crystal & space group & functional & magnetic moment per atom [μB/atom] \\
\hline
Ba2CePaP4 & P2/m & r2SCAN+rVV10 & 0.11 \\
BaTaV2O8 & P1 & r2SCAN+U & 0.00 \\
SnLa$_4$GeN & Cmcm & r²SCAN & 0.06 \\
NpNi$_2$Na$_2$Se$_4$ & P$\bar{1}$ & r²SCAN & 0.00 \\
Ti$_5$Fe$_7$O$_{18}$ & P1 & r2SCAN+U & 0.67 \\
VO$_3$H$_3$ & P$\bar{1}$ & r2SCAN+U & 0.29 \\
C$_{12}$H$_{40}$As$_2$Mn$_3$N$_8$S$_8$ & P$\bar{1}$ & r2SCAN+rVV10 & 0.00 \\
OsTl$_2$Br$_4$Cl$_2$ & C2/m & r2SCAN+rVV10 & 0.00 \\
Pu$_3$Ba$_4$O$_{10}$ & C2/m & r2SCAN+U & 0.00 \\
C$_{20}$H$_{32}$MnN$_6$O$_{12}$ & P$\bar{1}$ & r2SCAN+rVV10 & 0.07 \\
Sn$_5$Co$_6$Y$_3$ & Immm & r²SCAN & 0.00 \\
Pt$_2$RbF$_{11}$ & Ibam & r²SCAN & 0.00 \\
Mn$_3$As & Cmcm & r²SCAN & 0.00 \\
Co$_3$Mn$_2$Cr & Cmmm & r²SCAN & 1.85 \\
UGaF$_6$ & Fm$\bar{3}$m & r2SCAN+U & 0.00 \\
NaFe$_3$Al$_6$Si$_6$O$_{30}$B$_3$F & R3m & r2SCAN+U & 0.10 \\
RbBiMnSe3 & P21/m & r2SCAN+rVV10 & 0.00 \\
Pt$_3$Pd$_{12}$Ru & P4/mmm & r²SCAN & 0.47 \\
NiMnP$_2$ & Pmc2$_1$ & r²SCAN & 0.00 \\
GdEu$_2$SbO$_6$ & I4/m & r²SCAN & 2.10 \\
AlVB$_4$ & P6/mmm & r²SCAN & 0.00 \\
LiScPu2O8 & Cmmm & r2SCAN+U & 0.00 \\
Hf4VSn3 & I4/mcm & r²SCAN & 0.00 \\
VNiSe$_3$ & Ama2 & r2SCAN+rVV10 & 0.00 \\